[PBEsol] perovskite-phase NaTaO3, (001) film at -3% biaxial strain, space group Pna21, pseudocubic axes a ≤ b, single domain at 0 K and fixed strain (remark: the same calculation in r2SCAN+rVV10 missed its lab check; seems to include a switch that may be irreversible; the cell is polar, so this may be a frozen ferroelectric's response; the soft mode is very sensitive to the pseudopotentials): cross-plane relative permittivity εr from the D–E chord between ±1 MV/cm = 280, field-induced polarization perpendicular to the film at 1 MV/cm, for the stiffer field polarity = 5.99 μC/cm², energy stored per unit volume at a through-thickness field of 1 MV/cm of the stiffer polarity = 2.73 J/cm³
[r2SCAN+rVV10 with PBEsol's Born charges and ε∞] anatase TiO2 with 2 Al for Ti and 1 O vacancy in 12 formula units, one quasi-random cell, stress-free, space group P1, the ideal anatase cell's axes a ≤ b, single domain at 0 K and fixed strain (remark: this method missed its lab check): b-axis large-signal dielectric constant κ for a ±1 MV/cm field swing = 39.1, induced polarization ΔPb at 1 MV/cm (E ∥ b, polarity with the weaker response) = 3.36 μC/cm², ESD at 1 MV/cm along b (stiffer bias polarity) = 1.66 J/cm³, induced polarisation along the b axis at 1 MV/cm (softer polarity) = 3.38 μC/cm², stored energy density U under an electric field of 1 MV/cm in the more polarizable sense along b = 1.67 J/cm³
[r2SCAN+rVV10 with PBEsol's Born charges and ε∞] rutile TiO2 with 1 Dy for Ti and 1 F for O in 8 formula units, lowest arrangement found, stress-free, space group Cm, the ideal rutile cell's axes a ≤ b, single domain at 0 K and fixed strain (remark: this method missed its lab check; undoped rutile TiO2 comes out much too soft): b-axis large-signal dielectric constant κ for a ±1 MV/cm field swing = 68.9, induced polarization ΔPb at 1 MV/cm (E ∥ b, polarity with the weaker response) = 5.97 μC/cm², ESD at 1 MV/cm along b (stiffer bias polarity) = 2.98 J/cm³, induced polarisation along the b axis at 1 MV/cm (softer polarity) = 6.05 μC/cm², stored energy density U under an electric field of 1 MV/cm in the more polarizable sense along b = 3.03 J/cm³
[r2SCAN+rVV10 with PBEsol's Born charges and ε∞] perovskite SrTiO3 with 1 Ba for Sr in 4 formula units, (001) film at +1% biaxial strain, space group Pmm2, pseudocubic axes a ≤ b, single domain at 0 K and fixed strain (remark: this method missed its lab check; for one orientation of the dopants; the cell is polar, so this may be a frozen ferroelectric's response; omits the quantum motion that keeps real SrTiO3 non-polar): cross-plane relative permittivity εr from the D–E chord between ±1 MV/cm = 154, out-of-plane induced polarization at 1 MV/cm = 13.54 μC/cm², out-of-plane energy storage density at 1 MV/cm = 5.79 J/cm³
[LDA] rutile TiO2 with 1 Zr for Ti in 8 formula units, (101) film clamped to the lattice of MoO2, space group P1, the ideal rutile cell's axes, single domain at 0 K and fixed strain (remark: the same calculation in r2SCAN+rVV10 missed its lab check; for one orientation of the dopants; the cell is polar, so this may be a frozen ferroelectric's response; undoped rutile TiO2 comes out much too soft): cross-plane relative permittivity εr from the D–E chord between ±1 MV/cm = 145, field-induced polarization perpendicular to the film at 1 MV/cm, for the stiffer field polarity = 12.65 μC/cm², energy stored per unit volume at a through-thickness field of 1 MV/cm of the stiffer polarity = 6.39 J/cm³
[r2SCAN+rVV10 with PBEsol's Born charges and ε∞] 8-formula-unit anatase TiO2 cell containing 2 substitutional Al_Ti and 2 interstitial Li_i, lowest arrangement found, stress-free, space group P-4m2, the ideal anatase cell's axes a ≤ b, single domain at 0 K and fixed strain (remark: this method missed its lab check): b-axis large-signal dielectric constant κ for a ±1 MV/cm field swing = 69.3, P_ind along b at 1 MV/cm = 6.05 μC/cm², stored energy density at 1 MV/cm along the b axis = 2.75 J/cm³
[PBEsol] r-TiO2 (rutile phase), (101) film clamped to the lattice of MoO2, space group P1, the ideal rutile cell's axes, single domain at 0 K and fixed strain (remark: the same calculation in r2SCAN+rVV10 missed its lab check; undoped rutile TiO2 comes out much too soft): cross-plane relative permittivity εr from the D–E chord between ±1 MV/cm = 138, field-induced polarization perpendicular to the film at 1 MV/cm, for the stiffer field polarity = 12.05 μC/cm², energy stored per unit volume at a through-thickness field of 1 MV/cm of the stiffer polarity = 6.05 J/cm³
[PBEsol] SrTiO3 (perovskite, 4 f.u. cell, 1 La in place of Sr, 1 Al in place of Ti), lowest arrangement found, (001) film at +3% biaxial strain, space group P1, pseudocubic axes a ≤ b, single domain at 0 K and fixed strain (remark: the same calculation in r2SCAN+rVV10 missed its lab check; for one orientation of the dopants; the cell is polar, so this may be a frozen ferroelectric's response; omits the quantum motion that keeps real SrTiO3 non-polar): cross-plane relative permittivity εr from the D–E chord between ±1 MV/cm = 48.3, field-induced polarization perpendicular to the film at 1 MV/cm, for the stiffer field polarity = 4.06 μC/cm², energy stored per unit volume at a through-thickness field of 1 MV/cm of the stiffer polarity = 2.01 J/cm³
[PBEsol] Sn-substituted perovskite SrTiO3 (5 Sn on Ti sites per 8 formula units), one quasi-random cell, stress-free, space group P1, pseudocubic axes a ≤ b ≤ c, single domain at 0 K and fixed strain (remark: not checked against measurements; the cell is polar, so this may be a frozen ferroelectric's response; omits the quantum motion that keeps real SrTiO3 non-polar): b-axis large-signal dielectric constant κ for a ±1 MV/cm field swing = 33.4, induced polarization ΔPb at 1 MV/cm (E ∥ b, polarity with the weaker response) = 2.58 μC/cm², ESD at 1 MV/cm along b (stiffer bias polarity) = 1.27 J/cm³, induced polarisation along the b axis at 1 MV/cm (softer polarity) = 3.15 μC/cm², stored energy density U under an electric field of 1 MV/cm in the more polarizable sense along b = 1.67 J/cm³
[LDA] anatase TiO2 co-doped with 3 Ga and 3 Ta on Ti sites per 8 formula units, one quasi-random cell, stress-free, space group P1, the ideal anatase cell's axes a ≤ b, single domain at 0 K and fixed strain (remark: the same calculation in r2SCAN+rVV10 missed its lab check): b-axis large-signal dielectric constant κ for a ±1 MV/cm field swing = 38.2, induced polarization ΔPb at 1 MV/cm (E ∥ b, polarity with the weaker response) = 3.21 μC/cm², ESD at 1 MV/cm along b (stiffer bias polarity) = 1.59 J/cm³, induced polarisation along the b axis at 1 MV/cm (softer polarity) = 3.38 μC/cm², stored energy density U under an electric field of 1 MV/cm in the more polarizable sense along b = 1.69 J/cm³
[LDA] (Al, Cl) co-doped rutile TiO2 with 2 Al replacing Ti and 2 Cl replacing O in 8 formula units, lowest arrangement found, stress-free, space group Cm, the ideal rutile cell's axes a ≤ b, single domain at 0 K and fixed strain (remark: the same calculation in r2SCAN+rVV10 missed its lab check; the cell is polar, so this may be a frozen ferroelectric's response; undoped rutile TiO2 comes out much too soft): secant permittivity along c between ±1 MV/cm = 43.1, induced dipole moment per unit volume at 1 MV/cm along +c or −c, whichever is dielectrically stiffer = 3.71 μC/cm², dielectric energy density at 1 MV/cm along the stiffer of the ±c directions = 1.85 J/cm³, induced polarization at 1 MV/cm in the softer direction along the c axis = 3.74 μC/cm², volumetric energy density stored on charging to 1 MV/cm along c with the softer bias polarity = 1.87 J/cm³
[r2SCAN+rVV10 with PBEsol's Born charges and ε∞] perovskite SrTiO3 with 1 Ti for Sr and 1 Sr vacancy in 4 formula units, lowest arrangement found, stress-free, space group P1, pseudocubic axes a ≤ b ≤ c, single domain at 0 K and fixed strain (remark: this method missed its lab check; omits the quantum motion that keeps real SrTiO3 non-polar): b-axis large-signal dielectric constant κ for a ±1 MV/cm field swing = 31.3, induced polarization ΔPb at 1 MV/cm (E ∥ b, polarity with the weaker response) = 2.65 μC/cm², ESD at 1 MV/cm along b (stiffer bias polarity) = 1.32 J/cm³, induced polarisation along the b axis at 1 MV/cm (softer polarity) = 2.71 μC/cm², stored energy density U under an electric field of 1 MV/cm in the more polarizable sense along b = 1.36 J/cm³
[LDA] rutile-phase TiO2 doped substitutionally with 1 N in place of O and interstitially with 1 H per 16 formula units, lowest arrangement found, stress-free, space group Cm, the ideal rutile cell's axes a ≤ b, single domain at 0 K and fixed strain (remark: the same calculation in r2SCAN+rVV10 missed its lab check; the rutile cell can't hold a distortion that may lower it; undoped rutile TiO2 comes out much too soft): secant permittivity along c between ±1 MV/cm = 232, Pc(Ec = 1 MV/cm) − Pc(0) for a field along c = 20.46 μC/cm², energy storage density at 1 MV/cm along c = 9.78 J/cm³
[PBEsol] SrTiO3 (perovskite, 4 f.u. cell, 1 La in place of Sr, 1 Al in place of Ti), lowest arrangement found, (110) film clamped to the lattice of SrRuO3, space group P1, pseudocubic axes a ≤ b, single domain at 0 K and fixed strain (remark: the same calculation in r2SCAN+rVV10 missed its lab check; functionals disagree on how polar it is; for one orientation of the dopants; seems to include a switch that may be irreversible; the cell is polar, so this may be a frozen ferroelectric's response; omits the quantum motion that keeps real SrTiO3 non-polar): cross-plane relative permittivity εr from the D–E chord between ±1 MV/cm = 143, field-induced polarization perpendicular to the film at 1 MV/cm, for the stiffer field polarity = 7.54 μC/cm², energy stored per unit volume at a through-thickness field of 1 MV/cm of the stiffer polarity = 3.47 J/cm³
[LDA] 8-formula-unit anatase TiO2 cell containing 1 substitutional Gd_Ti and 1 interstitial H_i, lowest arrangement found, stress-free, space group P1, the ideal anatase cell's axes a ≤ b, single domain at 0 K and fixed strain (remark: the same calculation in r2SCAN+rVV10 missed its lab check; the cell is polar, so this may be a frozen ferroelectric's response): b-axis large-signal dielectric constant κ for a ±1 MV/cm field swing = 39.6, induced polarization ΔPb at 1 MV/cm (E ∥ b, polarity with the weaker response) = 3.39 μC/cm², ESD at 1 MV/cm along b (stiffer bias polarity) = 1.68 J/cm³, induced polarisation along the b axis at 1 MV/cm (softer polarity) = 3.44 μC/cm², stored energy density U under an electric field of 1 MV/cm in the more polarizable sense along b = 1.71 J/cm³
[LDA] anatase TiO2 with 1 Dy for Ti and 1 interstitial H in 8 formula units, lowest arrangement found, stress-free, space group P1, the ideal anatase cell's axes a ≤ b, single domain at 0 K and fixed strain (remark: the same calculation in r2SCAN+rVV10 missed its lab check; the cell is polar, so this may be a frozen ferroelectric's response): b-axis large-signal dielectric constant κ for a ±1 MV/cm field swing = 42.2, induced polarization ΔPb at 1 MV/cm (E ∥ b, polarity with the weaker response) = 3.61 μC/cm², ESD at 1 MV/cm along b (stiffer bias polarity) = 1.78 J/cm³, induced polarisation along the b axis at 1 MV/cm (softer polarity) = 3.68 μC/cm², stored energy density U under an electric field of 1 MV/cm in the more polarizable sense along b = 1.83 J/cm³
[PBEsol] anatase-type TiO2 containing 1 oxygen vacancy and 2 Ti-site Bi for every 8 formula units, lowest arrangement found, stress-free, space group P-1, the ideal anatase cell's axes a ≤ b, single domain at 0 K and fixed strain (remark: the same calculation in r2SCAN+rVV10 missed its lab check; the anatase cell is probably only metastable): b-axis large-signal dielectric constant κ for a ±1 MV/cm field swing = 32.6, P_ind along b at 1 MV/cm = 2.80 μC/cm², stored energy density at 1 MV/cm along the b axis = 1.41 J/cm³
[LDA] TiO2 (anatase), (112) film at -3% biaxial strain, space group C2/c, the ideal anatase cell's axes a ≤ b, single domain at 0 K and fixed strain (remark: the same calculation in r2SCAN+rVV10 missed its lab check): cross-plane relative permittivity εr from the D–E chord between ±1 MV/cm = 54.1, out-of-plane induced polarization at 1 MV/cm = 4.70 μC/cm², out-of-plane energy storage density at 1 MV/cm = 2.34 J/cm³
[LDA] perovskite-phase LaScO3, (110) film at -2% biaxial strain, space group Pnma, pseudocubic axes a ≤ b, single domain at 0 K and fixed strain (remark: not checked against measurements): cross-plane relative permittivity εr from the D–E chord between ±1 MV/cm = 27.2, out-of-plane induced polarization at 1 MV/cm = 2.32 μC/cm², out-of-plane energy storage density at 1 MV/cm = 1.17 J/cm³
[r2SCAN+rVV10 with PBEsol's Born charges and ε∞] TiO2 in the rutile structure with Y on 2 of the Ti sites and 1 O site left vacant in 8 formula units, lowest arrangement found, (001) film at 0% biaxial strain, space group Imm2, the ideal rutile cell's axes a ≤ b, single domain at 0 K and fixed strain (remark: this method missed its lab check; undoped rutile TiO2 comes out much too soft): cross-plane relative permittivity εr from the D–E chord between ±1 MV/cm = 44.4, out-of-plane induced polarization at 1 MV/cm = 3.84 μC/cm², out-of-plane energy storage density at 1 MV/cm = 1.92 J/cm³
[LDA] Ba-substituted perovskite SrTiO3 (3 Ba on Sr sites per 4 formula units), lowest arrangement found, (001) film clamped to the lattice of SrMoO3, space group Pm, pseudocubic axes a ≤ b, single domain at 0 K and fixed strain (remark: the same calculation in r2SCAN+rVV10 missed its lab check; for one orientation of the dopants; seems to include a switch that may be irreversible; the cell is polar, so this may be a frozen ferroelectric's response; omits the quantum motion that keeps real SrTiO3 non-polar): cross-plane relative permittivity εr from the D–E chord between ±1 MV/cm = 264, field-induced polarization perpendicular to the film at 1 MV/cm, for the stiffer field polarity = 6.60 μC/cm², energy stored per unit volume at a through-thickness field of 1 MV/cm of the stiffer polarity = 2.99 J/cm³
[PBEsol] perovskite-phase SrSnO3, (001) film at -2% biaxial strain, space group P21/m, pseudocubic axes a ≤ b, single domain at 0 K and fixed strain (remark: not checked against measurements): cross-plane relative permittivity εr from the D–E chord between ±1 MV/cm = 18.1, out-of-plane induced polarization at 1 MV/cm = 1.52 μC/cm², out-of-plane energy storage density at 1 MV/cm = 0.76 J/cm³
[PBEsol] r-TiO2 (rutile phase), (111) film clamped to the lattice of SnO2, space group Cc, the ideal rutile cell's axes a ≤ b, single domain at 0 K and fixed strain (remark: the same calculation in r2SCAN+rVV10 missed its lab check; the cell is polar, so this may be a frozen ferroelectric's response; undoped rutile TiO2 comes out much too soft): cross-plane relative permittivity εr from the D–E chord between ±1 MV/cm = 118, field-induced polarization perpendicular to the film at 1 MV/cm, for the stiffer field polarity = 8.61 μC/cm², energy stored per unit volume at a through-thickness field of 1 MV/cm of the stiffer polarity = 4.09 J/cm³
[PBEsol] Ba-substituted perovskite SrTiO3 (4 Ba on Sr sites per 8 formula units), one quasi-random cell, (001) film at 0% biaxial strain, space group Cc, pseudocubic axes a ≤ b, single domain at 0 K and fixed strain (remark: the same calculation in r2SCAN+rVV10 missed its lab check; for one orientation of the dopants; seems to include a switch that may be irreversible; the cell is polar, so this may be a frozen ferroelectric's response; omits the quantum motion that keeps real SrTiO3 non-polar): cross-plane relative permittivity εr from the D–E chord between ±1 MV/cm = 282, field-induced polarization perpendicular to the film at 1 MV/cm, for the stiffer field polarity = 6.68 μC/cm², energy stored per unit volume at a through-thickness field of 1 MV/cm of the stiffer polarity = 2.98 J/cm³